Computed values

At the r²SCAN level, Cr2Mn3H5 in C2/m, #12 shows a magnetic moment of 0.00 μB/atom.

At the r²SCAN level, Mo3BN5 in P1 shows a magnetic moment of 0.01 μB/atom.

According to r²SCAN, MgBe3SiP4 in P63mc has a magnetic moment of 0.00 μB/atom.

According to r²SCAN, LaF in P-3m1 has a magnetic moment of 0.00 μB/atom.

According to r2SCAN+rVV10, YAl3Se6 in P21/c, #14 has a magnetic moment of 0.00 μB/atom.

At the r²SCAN level, Ga3AlO6 in Pna21 shows a magnetic moment of 0.00 μB/atom.

According to r2SCAN+rVV10, RuNF2 in C2/c (remark: the magnetic order is undecided) has a magnetic moment of 0.06 μB/atom.

At the r²SCAN level, MoMnC in Pmn21, #31 shows a magnetic moment of 0.00 μB/atom.

At the r2SCAN+U level, Ni2WO6 in P42/mnm shows a magnetic moment of 0.00 μB/atom.

According to PBEsol, ScWRu2 in Fm-3m has a magnetic moment of 0.00 μB/atom.

At the r²SCAN level, Fe5Pd in P-3m1, #164 shows a magnetic moment of 2.44 μB/atom.

According to r²SCAN, Li2Cu2O3 in P2/m, #10 has a magnetic moment of 0.00 μB/atom.

According to r²SCAN, Ca3ScAlSb4 in C2, #5 has a magnetic moment of 0.00 μB/atom.

At the r²SCAN level, MnNb2N3 in P6322, #182 shows a magnetic moment of 0.00 μB/atom.

At the r²SCAN level, La2Mg2Te5 in Cmc21, #36 shows a magnetic moment of 0.00 μB/atom.

According to r²SCAN, Cr3ZnB in Cmcm has a magnetic moment of 0.32 μB/atom.

At the PBEsol level, CaYFe4Si4 in P4/mmm, #123 (remark: the magnetic order is undecided) shows a magnetic moment of 0.18 μB/atom.

At the r2SCAN+rVV10 level, Zn5CN2 in I-4m2, #119 shows a magnetic moment of 0.00 μB/atom.

At the r²SCAN level, K2LiAs3O9 in Pn-3, #201 shows a magnetic moment of 0.00 μB/atom.

According to r²SCAN, TiNbMn4SnSb in P4/mmm, #123 has a magnetic moment of 1.33 μB/atom.

At the r2SCAN+rVV10 level, CuCoAuSe3 in P3m1, #156 shows a magnetic moment of 0.00 μB/atom.

According to r²SCAN, Li4Hg2O3 in P4/mmm, #123 has a magnetic moment of 0.00 μB/atom.

At the r2SCAN+U level, CuPdO2 in P42/mmc, #131 shows a magnetic moment of 0.00 μB/atom.

At the r²SCAN level, Ti2MoN4 in Pmma, #51 shows a magnetic moment of 0.00 μB/atom.